formula, case, functional, result
MoCl/Mo(110), -, rev-vdW-DF2, net Bader charge on the adsorbate -0.39 e; work function change on adsorption (one adsorbate per 1.12 nm²) -0.13 eV; highest harmonic wavenumber of the adsorbate 267 cm-1
"hexafluoroacetylacetone (enol) adsorbed on Ru(0001), with a full layer of H in fcc hollows", "adsorbed without dissociation, 0.99/nm²", r2SCAN+rVV10, net Bader charge on the adsorbate -0.06 e; work function change on adsorption -0.01 eV